Compound  Symmetry  System  Method  Remark  Highest Γ-point phonon frequency [cm⁻¹]
SrBa2O3  Immm  -3% uniaxial strain along [010]  DFT-PBEsol  without LO-TO splitting  306